O interstitial migration in cubic gold in Fm-3m, cubic (path: the lowest for long-range travel) was studied in DFT-PBEsol (remark: this method missed its lab check), where its lowest principal component of the activation elastic dipole tensor, transition state minus the orientation average of the ground state (positive if the crystal expands) equals -1.6 eV, its intermediate principal component of the activation elastic dipole, saddle point minus orientation-averaged ground state (positive if it expands the crystal) equals 0.8 eV and its largest eigenvalue of ΔPij = Pij(saddle) − ⟨Pij(ground state)⟩ averaged over orientations (positive for lattice expansion) equals 0.8 eV. The reaction [C2H5S]* + Mo(CO)6 → [C2H5S]Mo(CO)5* + CO at a full inhibitor layer of ethanethiol (bound by EtSH → C2H5S* + ½ H2; 6.1 per nm²) on clean W(110) (in-plane cell area 1.48 nm², pressure of the gas 10 Pa) was studied in transition-state theory on rev-vdW-DF2//r2SCAN+rVV10 (remark: not checked against measurements; from a constrained structure, not a true saddle; the final products' energy is unknown; with estimated vibrations), where its lg(r_net / s⁻¹) per site, competing pathways excluded, T = 150 °C equals -55.2, its lg(r_net / s⁻¹) per site, competing pathways excluded, T = 250 °C equals -45.2 and its lg(r_net / s⁻¹) per site, competing pathways excluded, T = 350 °C equals -38.3. Within HSE06 on r2SCAN+rVV10 geometries, tetragonal P42/nmc ZrO2 with Lu and Nb substituting 12.5% and 12.5% of the cations, respectively (relaxed lattice parameters and positions (zero stress), one Zr24Lu4Nb4O64 SQS, no configurational averaging) (remark: not checked against measurements) is found to have a calculated energy band gap (counting any defect levels) of 4.77 eV. A surface Si atom (bonded to 2 O and C, and to Cl of the adsorbate; 1.9 Å below the adsorbate-free surface's top heavy atom) beside reacted HfCl4 (split into Cl3Hf (on O) and Cl (on Si)) on amorphous SiO2 with 4.1 Si-CH3 per nm² (coverage 0.69 per nm²) was studied in PBEsol ΔSCF on r2SCAN+rVV10 geometries (remark: its lab check passed, but had no case like this; one small patch, and a learned potential made the glass; other products may be lower), where its EB(Si 2p3/2) (adsorbate-free surface E_vac = 0, calibrated to one experimental line) equals 107.39 eV and its Si 2p3/2 chemical shift referenced to the substrate's own Si 2p3/2 line equals -0.45 eV. Within r2SCAN+rVV10, a free-standing (010) film of 8 cation layers cut from polar orthorhombic (Pmn21) HfO2 (indexed on a 3.4 × 5.1 × 3.8 Å cell, bare) (remark: not checked against measurements; it may have no barrier to the lower form; only metastable) is found to have an in-plane surface stress τ in the direction of the 5.09 Å cell vector (positive in tension) of 1.24 N/m, a surface stress f⊥ (perpendicular to the 5.09 Å cell edge, positive for tension) of 1.79 N/m and an unsigned shear surface stress along the cell's 5.09 Å side of 2.53 N/m. a-InGaZnO4 containing one V_O (mean value over samples) was studied in HISS (remark: a learned potential made the glass; not checked against measurements), where its CTL (+2/0) depth from the CBM, most stable site at each charge equals 0.10 eV. the reaction CH3CH* + O* → CH3C* + OH* on Rh(211) was studied in harmonic transition-state theory on RPBE//rev-vdW-DF2, where its log10 k_fwd (s⁻¹ per site, unit coverages) at 200 °C equals -1.4, its log10 k_fwd (s⁻¹ per site, unit coverages) at 300 °C equals 1.1, its log10 k_fwd (s⁻¹ per site, unit coverages) at 400 °C equals 2.9 and its log10 of the reverse rate constant in s⁻¹ at 300 °C, per site at unit coverages equals -4.1. the polar dissociation of an isolated CH2FCN molecule to CH2F⁺ and CN⁻ by electron impact (parent molecule: fluoroacetonitrile) was studied in CCSD(T)//ωB97X-D3(BJ) (remark: not checked against measurements), where its 0 K thermochemical threshold energy equals 10.06 eV. Within LC-ωPBE-D3(BJ)/SMD//B3LYP-D4, the aqueous cleavage of the Ge-S bond of GeH2(OH)-SGeH3 (a cluster model of GeS2) by acid hydrolysis with H3O⁺ (3 further explicit waters, etchant at 1 mol/L, direct path with no adduct) (remark: this method missed its lab check; probably too high, as the hydronium must stay beside the bond) is found to have a free energy of activation ΔG_act (25 °C, max. rise from reactants or any prior minimum) of 105.2 kJ mol⁻¹ and a base-10 logarithm of the per-bond Eyring rate in s⁻¹ at 25 °C and an etchant concentration of 1 mol L⁻¹ of -5.6. Within DFT-r2SCAN, an O atom (bonded to 3 In; to 4 In without the defect; 2.26 Å from the defect) at an O vacancy (charge +2; the missing O was bonded to 2 In, 1 Ga and 1 Zn; nearest metals In at 2.0 Å, Zn at 2.3 Å, Ga at 2.3 Å, In at 2.7 Å and In at 3.4 Å) in amorphous In-Ga-Zn oxide (In:Ga:Zn = 4:2:3) (remark: such values missed their lab check; a learned potential made the glass; the structure isn't a minimum in HSE06) is found to have an electric quadrupole coupling constant C_Q of the O-17 nucleus of 4.56 MHz and an asymmetry parameter η of the electric field gradient tensor of 0.32. The initial uptake of (2,4-dimethylpentadienyl)(ethylcyclopentadienyl)ruthenium after the inhibitor trimethoxy(propyl)silane (100 Pa; a full layer wherever it stays) on bare Ru(0001) against SiOCH (modelled by methylated amorphous SiO2 with 2.8 Si-CH3 and 1.4 OH per nm²) (precursor pressure of 10 Pa) was studied in transition-state theory on rev-vdW-DF2//r2SCAN+rVV10 (no better than guessing on published processes) (remark: this method missed its lab check on sticking probabilities; first steps on ideal surfaces, not a film's selectivity; one patch of a glass that a learned potential made; the slab may have a lower form; this approach missed its lab check on selectivity; uptake on Ru(0001) may be too high; uptake on SiOCH may be too low), where its log10 of the uptake selectivity for Ru(0001) over SiOCH (ratio of rates) at 250 °C equals -6.0 and its log10 of the uptake selectivity for Ru(0001) over SiOCH (ratio of rates) at 350 °C equals -5.2. the surface reaction NH3* → NH2* + H* over Ru(0001) in the presence of 1.9 adsorbed acac groups per nm² (1.59 nm² cell, acac: acetylacetonate) was studied in rev-vdW-DF2 (remark: the barrier may be too high, as the path starts above the reactants' lowest state), where its transition-state N–H bond length for the bond being broken equals 1.58 Å, its imaginary frequency of the transition state (magnitude, rigid slab) equals 1105 cm-1, its total net Bader charge of the adsorbed species in the TS geometry equals -0.24 e and its ZPE(TS) − ZPE(reactant state) equals -0.30 eV. The reaction MoF6 → MoF5* + F* at a full inhibitor layer of pyridine (bound by pyridine → C5H4N* + ½ H2; 4.5 per nm²) on clean TiN(100) (in-plane cell area 1.78 nm², pressure of the gas 10 Pa) was studied in transition-state theory on r2SCAN+rVV10 (remark: not checked against measurements; each molecule is taken to wait as the bound ion; from a constrained structure, not a true saddle; its electronic state is in doubt; the adsorbed precursor is ionized, so this holds only at about one per cell; the product can fall back, so it assumes a further step that takes 1 s; the top may be a constrained point on the way into the layer; with estimated vibrations), where its lg(r_net / s⁻¹) per site, competing pathways excluded, T = 250 °C equals 3.1, its lg(r_net / s⁻¹) per site, competing pathways excluded, T = 400 °C equals 2.1 and its lg(r_net / s⁻¹) per site, competing pathways excluded, T = 550 °C equals 1.4. Within harmonic transition-state theory on rev-vdW-DF2, the reaction CH2CO* + O* → CHCO* + OH* on Mo(110) (remark: this method missed its lab check on barriers) is found to have a log10 k_fwd (s⁻¹ per site, unit coverages) at 200 °C of -0.5, a log10 k_fwd (s⁻¹ per site, unit coverages) at 300 °C of 1.9, a log10 k_fwd (s⁻¹ per site, unit coverages) at 400 °C of 3.7 and a log10 of the reverse rate constant in s⁻¹ at 300 °C, per site at unit coverages of 6.2. The reaction Mo(PhEt)2 → C16H19Mo* + H* (by C-H scission; Mo(PhEt)2 = bis(ethylbenzene)molybdenum) on bare Pt(111) (1.07 nm² cell, gas at 10 Pa) was studied in transition-state theory on r2SCAN+rVV10 (remark: this method missed its lab check on sticking probabilities; a structure isn't fully relaxed; assumes that the H is carried off; crowded by its periodic images; its electronic state is in doubt; the adsorbed molecule has a nearly broken bond; with estimated vibrations), where its lg(r_net / s⁻¹) per site, competing pathways excluded, T = 150 °C equals 0.6, its lg(r_net / s⁻¹) per site, competing pathways excluded, T = 250 °C equals 3.3, its lg(r_net / s⁻¹) per site, competing pathways excluded, T = 350 °C equals 4.1 and its lg(r_net / s⁻¹) per site, competing pathways excluded, T = 450 °C equals 4.0. N-covered Al(110) at a coverage of 17.8 N atoms/nm², starting from the clean surface (0.90 nm² supercell) was studied in r2SCAN+rVV10 (remark: a rebuilt layer, which a real surface needn't reach), where its q_Al from Bader analysis before modification, averaged over surface Al that will bond to 3 added N equals 0.02 e, its average backbond length to Al before the modification for surface Al bound to 3 of the added N (intact backbonds only) equals 2.814 Å and its average backbond length to Al after the modification for surface Al bound to 3 of the added N (intact backbonds only) equals 2.963 Å. Within PBE0-D3(BJ)/SMD//B3LYP-D4 with no outer waters, the aqueous-phase reaction [Ca(H2O)9]²⁺ + NH3 → [Ca(NH3)(H2O)7]²⁺ + 2 H2O (remark: the same calculation in ωB97M-V/SMD missed its lab check; the method's mean absolute error on like measurements is 8.8 log units) is found to have a base-10 logarithm of the binding constant K at 25 °C of 4.9. Si migration by the vacancy mechanism in theta-Al2O3 in C2/m (path: the lowest for long-range travel along one line, on Al's site, paired with a vacancy of Al, charge -2) was studied in DFT-PBEsol (remark: not checked against measurements), where its migration barrier Em equals 3.29 eV. Within rev-vdW-DF2, the reaction Mo(N(CH3)2)* → Mo(CH3NCH2)* + H* on Si-terminated hexagonal MoSi2(10-11) (remark: this method missed its lab check; the surface itself rearranges; the barrier may be too low, as DFT didn't follow the whole path) is found to have an energy barrier for the surface reaction from the adsorbed initial state of 0.72 eV. Within r2SCAN+rVV10//rev-vdW-DF2, HI* dissociation to H* and I* on the Al-terminated θ-CuAl2(001) surface (remark: the same calculation in rev-vdW-DF2 missed its lab check) is found to have an energy barrier for the surface reaction from the adsorbed initial state of 0.03 eV and a TS energy vs. gas-phase reactant of -0.28 eV. gaseous C8H20GeN2O2 (SMILES CN(C)CC[O][Ge][O]CCN(C)C) (from the crystal with space group P212121, 8 formula units per primitive cell) was studied in rev-vdW-DF2, where its total dipole moment μ_tot equals 0.04 D and its average Ge–O bond length equals 1.904 Å. S trapped at a vacancy of Al in IrAl in Pm-3m (S next to 6 Ir and 2 Al) was studied in DFT-r2SCAN (remark: not checked against measurements; the real crystal is probably full of vacancies, unlike this ideal one; the small cell strains the interstitial, raising its energy), where its vacancy trapping energy of interstitial sulfur neglecting zero-point energy (positive when trapping is favorable) equals 3.30 eV and its vacancy trapping energy of interstitial sulfur with zero-point correction (positive when trapping is favorable) equals 3.33 eV. the gas-phase dissociative ionization e⁻ + HCOOMe → CH3OCO⁺ + H + 2 e⁻ (parent molecule: methyl formate) was studied in PBE0-D3(BJ)//ωB97X-D3(BJ), where its 0 K thermochemical threshold energy equals 11.53 eV. Within RPBE-D3//r2SCAN+rVV10, SiMe2(NMe2)2 adsorbed on hydroxylated bixbyite Y2O3(111), with 3.1 bridging OH per nm² (coverage 0.52 × 10¹⁴ cm⁻², molecular state) (remark: not checked against measurements) is found to have an adsorbate binding energy Eb (more negative = stronger binding) of -0.86 eV. Within DFT-r2SCAN, the Ga(i)–N(O) pair in beta-gallium(III) oxide in C2/m, monoclinic (charge +2, at a 3-fold site of O and a 4-fold site of Ga, C1 but nearly Cs symmetry, atom: the defect's N, with 4 Ga as neighbours) is found to have a highest local vibrational mode (LVM) frequency with only this atom allowed to move of 802 cm-1, a middle principal Einstein frequency of the atom with the rest of the lattice held fixed of 679 cm-1 and an Einstein wavenumber along the softest principal axis (all other atoms fixed) of 578 cm-1. Within HSE06-D3(BJ)//r2SCAN+rVV10, the etch step Br2(g) → Br (on a further H) + Br (on a further Si), with the surface's Si-Si and Si-H parted, which frees HBr (the first reaction of Br2 near the Si-Si back bond of (*Si)2SiBr2; once the site has reacted with 1 HBr) on Si(111), with one H on each top Si atom (1.15 nm² cell) (remark: not checked against measurements) is found to have an E_ads before reaction (negative = bound) of -0.46 eV and an energy change from the separated reactants to the product of -0.18 eV. *CH3CHCHC → *CH3CCHC + *H on the Ni/Si-terminated NiSi(111) facet was studied in rev-vdW-DF2 (remark: this method missed its lab check), where its energy barrier for the surface reaction from the adsorbed initial state equals 0.80 eV. Within optB86b-vdW, an antiparallel bilayer of MoSe2 in AbA CbC stacking (stacking notation starts at the bottom, capitals mark anions) (remark: not checked against measurements) is found to have an interlayer shear mode (SM) frequency for rigid layers of 12.6 cm-1 and a rigid-layer LBM frequency of 26.8 cm-1. the gas-phase ion-pair dissociation e⁻ + MnO2F → MnOF⁺ + O⁻ + e⁻ was studied in CCSD(T)//ωB97X-D3(BJ) (remark: not checked against measurements; some of this molecule's thresholds have a large triples correction; a ground state's spin is unsure; spin-contaminated), where its 0 K thermochemical threshold energy equals 13.11 eV. Within transition-state theory on rev-vdW-DF2//r2SCAN+rVV10, the etch step (*Ge)(*Si)(*SiCl)GeCl + HCl(g) → (*Ge)(*SiCl)GeCl2 + *SiH (HCl breaking the Ge-Si back bond) on Si0.5Ge0.5(100)-2×1 with one Cl saturating the dangling bond of each dimer atom (at the Ge that starts bonded to Cl at 2.16, Si at 2.41, Si at 2.47 and Ge at 2.44 Å, whose 2.41 Å bond breaks, 1.22 nm² cell) (remark: r2SCAN+rVV10 missed its lab check on barriers; a higher saddle may lie on the way; a lower path may exist; one random arrangement of the alloy; other bonds change too) is found to have a log10 of the elementary-step rate per free surface site in s⁻¹ from the gas at p = 1 Torr and T = 25 °C of -23.0, a log10 of the elementary-step rate per free surface site in s⁻¹ from the gas at p = 1 Torr and T = 250 °C of -12.0, a log10 of the elementary-step rate per free surface site in s⁻¹ from the gas at p = 1 Torr and T = 600 °C of -6.0 and a log10 of the rate constant in s⁻¹ for passage from the adsorbed state through the TS at 25 °C of -16.5. Within r2SCAN + T-matrix and Boltzmann transport, Na on Si's site in 3C-SiC in F-43m (neutral, 3 unpaired electrons, 1e20 defects/cm³) (remark: this method missed its lab check; leaves out scattering by the defect's spin or reorientation; may not be converged in the phonon mesh; the change in the bonds probably reaches beyond the atoms calculated) is found to have a lattice contribution to thermal conductivity at room temperature including boundary scattering with Lb = 20 nm of 28.4 W/m-K, a lattice contribution to thermal conductivity at room temperature including boundary scattering with Lb = 100 nm of 59.7 W/m-K and a lattice contribution to thermal conductivity at room temperature including boundary scattering with Lb = 1000 nm of 101 W/m-K. Within PBEsol + Boltzmann transport with a constant mean free path, CuBe in Pm-3m (r2SCAN structure) (remark: the same calculation in r2SCAN missed its lab check) is found to have an apparent carrier density 1/(e·abs(⟨RH⟩)) at 295 K of 13.8 ×10²² cm⁻³ and a Hall mobility per nanometre of carrier mean free path (T = 295 K) of 0.710 cm²/Vs.